Simulation summary

We ran PBEsol on a (10-10)-cut slab of MgIn2As2 (slab thickness of about 10 Å, indexed in the ordered cell, In atoms nearest the surface replaced with Tl) and found that its average nearest-neighbor distance ⟨dNN⟩ is 2.700 Å, its vertical height h between the lowest and highest atoms is 10.91 Å and its first-neighbor distance from a substitutional site to the film's host atoms is 2.860 Å.

When the (010) facet of Ir2Si (Pnma, No. 62) (6.0 Å thick) is calculated with r2SCAN, the average nearest-neighbor distance ⟨dNN⟩ is 2.413 Å, the film thickness (nucleus to nucleus) is 4.042 Å and the shortest interatomic distance is 2.374 Å.

When the (10-10) facet of Sc2S (P6_3/mmc, No. 194) (5.9 Å thick) is calculated with r2SCAN, the average nearest-neighbor distance ⟨dNN⟩ is 2.552 Å, the film thickness (nucleus to nucleus) is 6.461 Å and the shortest interatomic distance is 2.529 Å.

We ran r2SCAN on the (110) facet of Mg3Rh2Cu (P4/mmm, No. 123) (8.9 Å thick) and found that its average nearest-neighbor distance ⟨dNN⟩ is 2.626 Å, its film thickness (nucleus to nucleus) is 6.975 Å and its shortest interatomic distance is 2.585 Å.

When the (0001) facet of A-type Sm2O3 (17.3 Å thick) is calculated with PBEsol, the average nearest-neighbor distance ⟨dNN⟩ is 2.315 Å, the film thickness (nucleus to nucleus) is 15.57 Å and the shortest interatomic distance is 2.250 Å.

We ran r2SCAN on the (100) facet of Zr3Se2 (I4/mmm, No. 139) (5.5 Å thick) and found that its average nearest-neighbor distance ⟨dNN⟩ is 2.697 Å, its film thickness (nucleus to nucleus) is 3.908 Å and its shortest interatomic distance is 2.643 Å.

When the (11-20) surface of CoPtNiSi3 (R3m) (7.4 Å film) is calculated with r2SCAN, the average nearest-neighbor distance ⟨dNN⟩ is 2.259 Å and the shortest interatomic distance is 2.142 Å.

We ran r2SCAN on the (110) facet of Al2SiSe (I-42d, No. 122) (10.1 Å thick) and found that its average nearest-neighbor distance ⟨dNN⟩ is 2.425 Å, its film thickness (nucleus to nucleus) is 8.825 Å and its shortest interatomic distance is 2.386 Å.

We ran r2SCAN on the (001) facet of Y2Nb2C3 (C2/m, No. 12) (10.9 Å thick) and found that its average nearest-neighbor distance ⟨dNN⟩ is 2.199 Å, its film thickness (nucleus to nucleus) is 8.935 Å and its shortest interatomic distance is 2.011 Å.

When the (100) facet of La3AlO (Cmcm, No. 63) (3.8 Å thick) is calculated with r2SCAN, the average nearest-neighbor distance ⟨dNN⟩ is 2.542 Å, the film thickness (nucleus to nucleus) is 2.794 Å and the shortest interatomic distance is 2.273 Å.

We ran HSE06+D3 on a sheet of AlCl3 (R-3) (3 layers) and found that its average nearest-neighbor distance ⟨dNN⟩ is 2.319 Å, its vertical height h between the lowest and highest atoms is 14.70 Å and its average layer-to-layer distance is 6.027 Å.

When the (100) facet of CaPdZn2Ge (Imm2, No. 44) (8.3 Å thick) is calculated with r2SCAN, the average nearest-neighbor distance ⟨dNN⟩ is 2.573 Å, the film thickness (nucleus to nucleus) is 7.036 Å and the shortest interatomic distance is 2.362 Å.

We ran r2SCAN on the (100) surface of SrCu2AsSb (P4/nmm) (4.4 Å film) and found that its average nearest-neighbor distance ⟨dNN⟩ is 2.619 Å, its film thickness (nucleus to nucleus) is 2.749 Å and its shortest interatomic distance is 2.447 Å.

We ran r2SCAN on the (001) surface of YRh4Ge2 (P42/mnm) (3.8 Å film) and found that its average nearest-neighbor distance ⟨dNN⟩ is 2.487 Å, its film thickness (nucleus to nucleus) is 2.481 Å and its shortest interatomic distance is 2.424 Å.

When the (101) facet of PtPd2Al (I4/mcm, No. 140) (4.4 Å thick) is calculated with r2SCAN, the average nearest-neighbor distance ⟨dNN⟩ is 2.499 Å, the film thickness (nucleus to nucleus) is 2.352 Å and the shortest interatomic distance is 2.481 Å.

We ran PBEsol on the (11-20) facet of Ru2CoNi3 (P3m1, No. 156) (5.2 Å thick) and found that its average nearest-neighbor distance ⟨dNN⟩ is 2.387 Å, its film thickness (nucleus to nucleus) is 3.854 Å and its shortest interatomic distance is 2.333 Å.